Calculations on wurtz-stannite AgCd2GaS4 with r2SCAN+U, scaled to measurement yield a Mn²⁺ emission energy (r2SCAN+U) of 2.28 eV. Calculations on tetragonal CaAu2O4 (I4_1/a) with r2SCAN+U, scaled to measurement (remark: relaxed in a mixed state, so perhaps too high) yield a Mn²⁺ emission energy (r2SCAN+U) of 2.31 eV. With r2SCAN+U, scaled to measurement, we obtain for monoclinic Ca2Ti3O8 (C2/m) a Mn²⁺ emission energy (r2SCAN+U) of 1.81 eV. With r2SCAN+U, scaled to measurement, we obtain for MgGeTeO6 (P312) a Mn²⁺ emission energy (r2SCAN+U) of 2.08 eV. Calculations on double perovskite barium magnesium tungstate with r2SCAN+U, scaled to measurement yield a Mn²⁺ emission energy (r2SCAN+U) of 1.56 eV. With r2SCAN+U, scaled to measurement, we obtain for orthorhombic Sr2Ca2NF5 (Immm) a Mn²⁺ emission energy (r2SCAN+U) of 1.65 eV. With r2SCAN+U, scaled to measurement, we obtain for trigonal CaZn2F6 (P-31m) (ion: Mn2+, site: Ca) a Mn²⁺ emission energy (r2SCAN+U) of 2.329 eV. With r2SCAN+U, scaled to measurement, we obtain for trigonal CaBe2N2 (P-3m1) a Mn²⁺ emission energy (r2SCAN+U) of 1.59 eV. Calculations on brownmillerite-type dicalcium aluminate with r2SCAN+U, scaled to measurement yield a Mn²⁺ emission energy (r2SCAN+U) of 1.92 eV. With r2SCAN+U, scaled to measurement, we obtain for orthorhombic SrZn2O3 (Immm) a Mn²⁺ emission energy (r2SCAN+U) of 1.65 eV. With r2SCAN+U, scaled to measurement, we obtain for Mg4Al6O13 (I-43m) a Mn²⁺ emission energy (r2SCAN+U) of 2.49 eV. With r2SCAN+U, scaled to measurement, we obtain for rhombohedral calcium cyanamide (R-3m) a Mn²⁺ emission energy (r2SCAN+U) of 1.88 eV. Calculations on zinc selenide with r2SCAN+U, scaled to measurement yield a Mn²⁺ emission energy (r2SCAN+U) of 2.25 eV. With r2SCAN+U, scaled to measurement, we obtain for triclinic Ca3GeSi2O9 (P-1) a Mn²⁺ emission energy (r2SCAN+U) of 1.97 eV. Calculations on dmitryivanovite (monocalcium aluminate) with r2SCAN+U, scaled to measurement (remark: relaxed in a mixed state, so perhaps too high) yield a Mn²⁺ emission energy (r2SCAN+U) of 2.17 eV. Calculations on orthorhombic Li2ZnSiS4 (Pna2_1) with r2SCAN+U, scaled to measurement yield a Mn²⁺ emission energy (r2SCAN+U) of 2.32 eV. With r2SCAN+U, scaled to measurement, we obtain for rhombohedral MgAl2Se2S2 (R-3m) a Mn²⁺ emission energy (r2SCAN+U) of 1.70 eV. Calculations on cubic Cd2TiO4 (Fd-3m) with r2SCAN+U, scaled to measurement yield a Mn²⁺ emission energy (r2SCAN+U) of 1.78 eV. Calculations on orthorhombic calcium thioaluminate (Fddd) with r2SCAN+U, scaled to measurement yield a Mn²⁺ emission energy (r2SCAN+U) of 2.13 eV. Calculations on melilite-type Ca2Ga2GeO7 with r2SCAN+U, scaled to measurement yield a Mn²⁺ emission energy (r2SCAN+U) of 1.93 eV. With r2SCAN+U, scaled to measurement, we obtain for tetragonal tricalcium aluminate (I4/mmm) a Mn²⁺ emission energy (r2SCAN+U) of 1.64 eV. Calculations on cubic CdZn3S4 (P-43m) with r2SCAN+U, scaled to measurement yield a Mn²⁺ emission energy (r2SCAN+U) of 2.25 eV. With r2SCAN+U, scaled to measurement, we obtain for monoclinic Ca2Ge3O8 (C2/m) a Mn²⁺ emission energy (r2SCAN+U) of 2.07 eV. Calculations on orthorhombic Mg4ZnO5 (Cmc2_1) with r2SCAN+U, scaled to measurement yield a Mn²⁺ emission energy (r2SCAN+U) of 2.38 eV. Calculations on trigonal BaSr2MgSi2O8 (P-3m1) with r2SCAN+U, scaled to measurement yield a Mn²⁺ emission energy (r2SCAN+U) of 1.91 eV. With r2SCAN+U, scaled to measurement, we obtain for MgZn2S3 (Cmc21) (ion: Mn2+, site: Zn) a Mn²⁺ emission energy (r2SCAN+U) of 2.285 eV. With r2SCAN+U, scaled to measurement, we obtain for TlZnPO4 (P21) a Mn²⁺ emission energy (r2SCAN+U) of 1.82 eV. Calculations on Zn(BF4)F (C2/c) with r2SCAN+U, scaled to measurement yield a Mn²⁺ emission energy (r2SCAN+U) of 2.17 eV. Calculations on orthorhombic Mg2ZnSeS2 (Cmc2_1) with r2SCAN+U, scaled to measurement yield a Mn²⁺ emission energy (r2SCAN+U) of 2.34 eV. With r2SCAN+U, scaled to measurement, we obtain for CaBi2Ta2O9 (Cmc21) a Mn²⁺ emission energy (r2SCAN+U) of 2.03 eV. With r2SCAN+U, scaled to measurement, we obtain for olivine-type Mg2SiS4 (Pnma) a Mn²⁺ emission energy (r2SCAN+U) of 1.80 eV. Calculations on orthorhombic Sr2CaF6 (Immm) with r2SCAN+U, scaled to measurement yield a Mn²⁺ emission energy (r2SCAN+U) of 2.37 eV.